Simulation summary

| crystal | symmetry | theory | result |
|---|---|---|---|
| SbCl3 | Pnma | r²SCAN+rVV10 | electron density of states mass 1.4 m_e; effective density of conduction states at 300 K 4.3e+19 per cm³; distance to the next conduction band 0.00 eV; hole mass 2.5 m_e; hole density of states mass 3.7 m_e; effective density of valence states at 300 K 1.8e+20 per cm³ |
| CaZnOS | Pca2_1 | DFT-r2SCAN | electron density of states mass 0.36 m_e; effective density of conduction states at 300 K 5.4e+18 per cm³; distance to the next conduction band 0.29 eV; hole mass 1.1 m_e; hole density of states mass 1.2 m_e; effective density of valence states at 300 K 3.1e+19 per cm³ |
| LiFeAlH6 | P63 | DFT-r2SCAN | electron density of states mass 1.5 m_e; effective density of conduction states at 300 K 4.6e+19 per cm³; distance to the next conduction band 0.90 eV; hole mass 7.3 m_e; hole density of states mass 9.8 m_e; effective density of valence states at 300 K 7.7e+20 per cm³ |
| Na2HoTmS4 | P2/m | DFT-r2SCAN | electron density of states mass 1.2 m_e; effective density of conduction states at 300 K 3.3e+19 per cm³; distance to the next conduction band 0.01 eV; hole mass 0.95 m_e; hole density of states mass 1.9 m_e; effective density of valence states at 300 K 6.5e+19 per cm³ |
| SrBPO5 | P3121 | DFT-r2SCAN | electron density of states mass 0.50 m_e; effective density of conduction states at 300 K 8.8e+18 per cm³; distance to the next conduction band 1.43 eV; hole mass 1.6 m_e; hole density of states mass 2.8 m_e; effective density of valence states at 300 K 1.2e+20 per cm³ |
| Ca3Ta2O8 | I4_1/a | DFT-r2SCAN | electron density of states mass 9.6 m_e; effective density of conduction states at 300 K 7.4e+20 per cm³; distance to the next conduction band 0.00 eV; hole mass 14 m_e; hole density of states mass 11 m_e; effective density of valence states at 300 K 9.1e+20 per cm³ |
| AgNiF3 | R-3 | r²SCAN+U | electron density of states mass 0.34 m_e; effective density of conduction states at 300 K 4.9e+18 per cm³; distance to the next conduction band of its spin 2.26 eV; distance to the conduction bottom of the other spin 0.09 eV; hole mass 4.2 m_e; hole density of states mass 6.4 m_e |
| BaSrZnO3 | Cmcm | DFT-r2SCAN | electron density of states mass 0.42 m_e; effective density of conduction states at 300 K 6.8e+18 per cm³; distance to the next conduction band 1.12 eV; hole mass 2.9 m_e; hole density of states mass 4.1 m_e; effective density of valence states at 300 K 2.1e+20 per cm³ |